Computed values

crystal  symmetry  system  method  remark  result  experiment
Ag7In5  Imm2  +0.8% uniaxial strain along [100]  revTPSS  -  density of states within about 0.4 eV of the Fermi level 0.255 states/eV per atom  -
HfO2  Pca21  +2.4% uniaxial strain along [100]  HSE06@PBE  -  computed band gap 6.29 eV  unstrained HfO2 (monoclinic, P21/c): band gap 5.7 eV
HfMn3Fe3Ge6  P2, monoclinic  +1% uniaxial strain along [100]  PET-OMat-S (machine-learned potential)  -  volume 14.0 Å³ per atom  -
Ba2SrTi3O9  Amm2, orthorhombic  -  WC  doubtful: it includes the strain energy of another functional's geometry  formation energy -3.47 eV per atom  -